Computed values

- Gd-doped wurtzite Ga0.75Sc0.25N with Gd on 2.08% of cation sites, cell and ions relaxed to zero stress, single Ga35Sc12GdN48 SQS cell: r2SCAN (remark: not checked against measurements) lattice constant a 3.286 Å, lattice constant c 5.220 Å
- gallium-doped Hf0.5Zr0.5O2 in the polar Pca2_1 phase, Ga on 6.25% of cation sites with compensating V_O on 1.56% of O sites, film orientation (001), +2% biaxial strain, Hf15Zr15Ga2O63 simulation cell, one quasi-random structure: r2SCAN (remark: not checked against measurements) lattice constant a 5.369 Å, lattice constant b 5.139 Å, lattice constant c 5.021 Å
- layered hexagonal GaN doped with 16.7 cat% Dy, held flat, cell and ions relaxed to zero stress, single Ga40Dy8N48 SQS cell: LDA (remark: not checked against measurements) lattice constant a 3.396 Å, lattice constant c 4.692 Å
- wurtzite AlN alloyed with Zn and Hf at 16.7% and 16.7% of the cation sites, respectively, film orientation (0001), -2% biaxial strain, Al32Zn8Hf8N48 simulation cell, one quasi-random structure: r2SCAN+rVV10 (remark: not checked against measurements) lattice constant a 3.149 Å, lattice constant c 5.144 Å